Computed values

Compound & Symmetry & System & Theory & Remark & Surface energy γ [J/m²] & lab value \\
\hline
MgCd4S3Te2 & I-4m2 & (100) surface, 4.3 Å film & PBEsol & - & 0.31 & - \\
TlHfS2Cl & P21/m & (010) surface, 12.8 Å film & LDA & doubtful: it includes the strain energy of another functional's geometry & 0.58 & - \\
Cu$_2$PdY$_3$ & P4/mmm & (1 1 0) face, 7.3 Å thick & rVV10 & doubtful: it includes the strain energy of another functional's geometry & 1.22 & - \\
MgTe$_4$Y$_2$ & C2/m & (1 1 0) face, 12.2 Å thick & optB86b-vdW & doubtful: it includes the strain energy of another functional's geometry & 0.66 & - \\
alpha-Ti & P63/mmc & (10-11) surface, 19.8 Å film & HISS & doubtful: it includes the strain energy of another functional's geometry & 2.29 & Ti (P63/mmc): mean surface energy 1.7 J/m² \\
NiSi$_2$YZn & I$\bar{4}$m2 & (1 0 0) face, 5.9 Å thick & PBEsol & - & 1.76 & - \\
B$_4$Nb$_3$ & Immm & (0 1 0) face, 6.6 Å thick & PBEsol & - & 4.01 & - \\
Na4SnSe4 & P-421c & (001) surface, 14.5 Å film & r2SCAN & - & 0.36 & - \\
BaGa$_2$Ni$_2$ & I4/mmm & (1 0 0) face, 4.2 Å thick & r²SCAN+rVV10 & - & 0.96 & - \\
PtRh$_2$ & I4/mmm & (1 0 0) face, 8.1 Å thick & PBEsol & - & 2.70 & - \\
Mo$_3$NbTaW & P2$_1$/m & (1 0 0) face, 13.5 Å thick & r²SCAN+SOC & doubtful: it includes the strain energy of another functional's geometry & 3.00 & - \\
Ir$_2$Rh & I4/mmm & (1 0 0) face, 4.0 Å thick & r2SCAN & - & 2.90 & - \\
scheelite-type LuVO4 & I41/a & (101) surface, 4.5 Å film & HISS & doubtful: it includes the strain energy of another functional's geometry & 0.69 & - \\
Al$_2$AuGaLa & Imm2 & (1 0 0) face, 8.6 Å thick & r²SCAN+SOC & - & 1.24 & - \\
Ni2Si & P4/nmm & (100) surface, 8.5 Å film & r²SCAN+rVV10 & - & 2.30 & - \\
CoFePd$_2$ & I4/mmm & (1 0 0) face, 5.6 Å thick & LDA & doubtful: it includes the strain energy of another functional's geometry & 2.56 & - \\
Cu$_4$Pt & I4/mmm & (1 1 0) face, 7.7 Å thick & optB88-vdW & doubtful: it includes the strain energy of another functional's geometry & 1.72 & - \\
Au$_2$CuTi & P4/mmm & (1 1 0) face, 8.4 Å thick & PET-OMat-S (machine-learned potential) & - & 1.27 & - \\
Ir$_3$MgNb$_2$ & P4/mmm & (1 0 1) face, 11.3 Å thick & LDA & doubtful: it includes the strain energy of another functional's geometry & 2.93 & - \\
Pd5Sn & C2/m & (110) surface, 10.8 Å film & PBEsol & - & 1.75 & - \\
Na2PdH6 & Fm-3m & (111) surface, 4.2 Å film & PET-OMat-S (machine-learned potential) & - & 0.15 & - \\
BaIrP & Cmce & (001) surface, 15.4 Å film & HSE06 & doubtful: it includes the strain energy of another functional's geometry & 1.46 & - \\
In$_6$Y & P4/nbm & (1 0 0) face, 9.8 Å thick & HISS & doubtful: it includes the strain energy of another functional's geometry & 0.76 & - \\
RuCo5Al6 & Cmmm & (010) surface, 18.1 Å film & r2SCAN & - & 2.62 & - \\